First-principles data

rev-vdW-DF2 predicts that ordered Ga0.5Al0.5S (P-6m2) (remark: without LO-TO splitting) has a top zone-centre optical mode of 488 1/cm.